First-principles data

r²SCAN predicts that La4O3N2 (C2/m) has an electron effective mass of 1.10 m_e.